DFT results

Compound, Symmetry, System, Theory, Result
ordered Ge0.125Si0.875, No. 146, -4.5% biaxial (0001) strain at constant perpendicular cell length, GFN1-xTB (tight binding), "electronic density of states near the Fermi level (within about 0.2 eV) 0.197 states/eV per atom; E(ε) − E(0) 51.60 meV/atom; average in-plane normal stress (+ tensile, − compressive) -10.02 GPa"
W2CoNi, No. 47, -, PBE, formation enthalpy 0.05 eV per atom